Simulation summary

| compound | space group | case | method | result |
|---|---|---|---|---|
| RuTaS4 | P21/c | at 5 GPa | PBE | a 5.904 Å; unit cell dimension b 5.746 Å; lattice parameter c 5.800 Å; density 6.925 g/cm³; average nearest-neighbor distance 2.360 Å |
| NbY | Cm | - | LDA | density of states within about 0.2 eV of the Fermi energy 1.356 states/eV per atom |